Calculated properties

| formula | system | theory | remark | harmonic vibrational frequency [1/cm] |
|---|---|---|---|---|
| otherwise hydrogen-terminated Si(110) surface | loss peak (mostly the antisymmetric deformation of CH3 bonded to Si) in the infrared difference spectrum (after less before, reacting groups only, field normal to the surface, 20 cm-1 line width) of the step SiH2CH3* → SiH* + CH4(g) (at two bonded surface atoms (Si-SiH2CH3 and Si-H)), 1.3 nm² cell | r2SCAN+rVV10 | the product may have lower forms | 1443 |